DFT results

## PbSrBaRaTe4 (space group Pmma, orthorhombic)
r²SCAN+rVV10 results
volume: 40.3 Å³/atom